First-principles data

Calculations on S substituting for Mo at the coincidence interface of tetragonal MoSi2(110) with β-Si3N4(0001) (one impurity atom per 0.53 nm², near-coincidence match of 3:1 surface cells, in-plane rotation 29.9°, misfit accommodated by straining Si3N4 3.1% and 2.8%) with r²SCAN (remark: this method missed its lab check; an idealized interface, with no sites tried inside the Si3N4; the fracture surfaces are metastable) yield a Rice-Wang change in work of separation per solute atom, solute on the MoSi2 fracture surface (negative if embrittling) of -1.36 eV and a W_sep(segregated) − W_sep(clean) per unit area, solute on the MoSi2 fracture surface of -0.41 J/m².
Calculations on Ru-site Cl at the commensurate RuAl(110)/TiN(111) heterointerface, N-terminated on the TiN side (one impurity atom per 1.64 nm², near-coincidence match of 13:21 surface cells, in-plane rotation 11.3°, misfit accommodated by straining TiN 1.7% and -1.2%) with RPBE (remark: the same calculation in r2SCAN missed its lab check; an idealized interface, with no sites tried inside the TiN) yield a Rice-Wang change in work of separation per solute atom, solute on the TiN fracture surface (negative if embrittling) of -2.24 eV.
With r²SCAN, we obtain for Ru at the Σ3 (110) twist grain boundary in bcc Mo (one solute atom per 0.84 nm²) (remark: only its sign was checked against measurements) a change in ideal work of separation per segregant atom, Rice-Wang thermodynamic model, segregant at its most favourable site on either fracture surface (negative if embrittling) of -0.19 eV and a solute-induced change in work of separation, with the solute at its most stable site on either fracture surface of -0.04 J/m².
With GGA-PBEsol, we obtain for carbon substituted for silicon at the coincidence interface between silicon-terminated CoSi2(111) and nitrogen-terminated WC-structured TaN(0001) (one impurity atom per 0.86 nm², near-coincidence match of 7:12 surface cells, in-plane rotation 10.9°, misfit accommodated by straining TaN -2.2% and -2.2%) (remark: the same calculation in r2SCAN missed its lab check; an idealized interface, with no sites tried inside the TaN; a lower structure may exist; the clean interface may be only metastable; the conductor would break within itself first; the fracture surfaces are metastable) a Rice-Wang change in work of separation per solute atom, solute on the CoSi2 fracture surface (negative if embrittling) of 0.23 eV.
Calculations on Al at the Σ5 (001) twist grain boundary in fcc Cu (one solute atom per 0.64 nm²) with GGA-PBEsol (remark: only its sign in r2SCAN was checked against measurements) yield a change in ideal work of separation per segregant atom, Rice-Wang thermodynamic model, segregant at its most favourable site on either fracture surface (negative if embrittling) of 0.03 eV.
Calculations on O at the Σ7 (21-30)[0001] symmetric tilt grain boundary in hcp Ru (one solute atom per 0.61 nm²) with RPBE (remark: only its sign in r2SCAN was checked against measurements; the host has moments that may be an artifact) yield a change in ideal work of separation per segregant atom, Rice-Wang thermodynamic model, segregant at its most favourable site on either fracture surface (negative if embrittling) of -2.21 eV.
Calculations on P substituting for W at the (112)[1-10] symmetric tilt grain boundary in C11b WSi2 (one solute atom per 0.82 nm²) with r²SCAN (remark: not checked against measurements) yield a change in ideal work of separation per segregant atom, Rice-Wang thermodynamic model, segregant at its most favourable site on either fracture surface (negative if embrittling) of -2.07 eV, a solute-induced change in work of separation, with the solute at its most stable site on either fracture surface of -0.40 J/m² and a ΔE_seg,surf vs substitutional site in bulk WSi2, most stable site on either fracture surface, negative if bound of -4.64 eV.
With r²SCAN, we obtain for O at the coincidence interface between Cu(111) and bcc Ta(110) (one solute atom per 0.78 nm², with Ta strained 3.1% and -2.7% to fit a 14:10 surface-cell match at 10.2° rotation) (remark: this method missed its lab check; an idealized interface, with no sites tried inside the Ta; the conductor would break within itself first) a Δ(2γ_int) per solute atom in the Rice-Wang model, solute on the Ta fracture surface (negative = embrittling) of -0.96 eV and a change in the Griffith work of interfacial separation due to the solute (solute on the Ta fracture surface) of -0.20 J/m².